First-principles data

formula, symmetry, system, method, remark, result
Cs2WO2S2, C2/c, -2.25% biaxial strain in the (001) plane, HSE06, -, calculated lowest direct bandgap 3.805 eV
LuAu₅, "F-43m, no. 216", -, PBEsol, -, mean density of states in a window of roughly ±0.2 eV centred on E_F 0.491 states/eV per atom; polycrystalline shear modulus in the Voigt-Reuss-Hill approximation 38.02 GPa; Hill-averaged Young's modulus 105.1 GPa; second-order elastic constant C11 189.3 GPa; second-order elastic constant C12 128.3 GPa; second-order elastic constant C44 44.01 GPa
hafnon (hafnium silicate), -, under biaxial strain of +2% in the (001) plane, MACE-MPA-0+D3(BJ) (machine-learned potential), -, "strain energy 10.37 meV per atom; average in-plane normal stress (+ tensile, − compressive) 7.184 GPa"
Ti2GeC MAX phase, P63/mmc, -, PBEsol, -, mean atomic volume 13.0 Å3/atom
Be₂SSe, "I-42d, no. 122", uniaxial strain ∥ [100]: -0.8%, PBEsol, without LO-TO splitting, highest-frequency Γ mode without LO–TO splitting 639 cm⁻¹
BaFeSeO₆, "P312, no. 149", -, r²SCAN, doubtful, volumetric mass density 5.048 g/cm3; average nearest-neighbour interatomic distance 1.912 angstrom; lattice parameter along the a axis 4.912 angstrom
strontium telluride (SrTe), "P6₃/mmc, no. 194", 3 GPa, LDA, without LO-TO splitting, highest-frequency Γ mode without LO–TO splitting 180 cm⁻¹
BaMgHfSe₄, "P4/nbm, no. 125", -, r2SCAN+SOC, -, calculated lowest direct bandgap 2.906 eV
zinc-blende beryllium telluride, -, uniaxial strain ∥ [110]: -1.5%, GFN1-xTB (tight binding), -, "strain energy 2.306 meV per atom; uniaxial stress (+ tensile, − compressive) -2.329 GPa"
ScPt2Zn, I4/mmm, -, HSE06, -, calculated band gap E_g 0.00 eV
Sr₂Co₂GaGe, "P4mm, no. 99", -, SevenNet-l3i5 (machine-learned potential), -, mean atomic volume 23.6 Å3/atom
Ta₂V₃C₂N₃, "P3m1, no. 156", -, r²SCAN, -, mean atomic volume 9.7 Å3/atom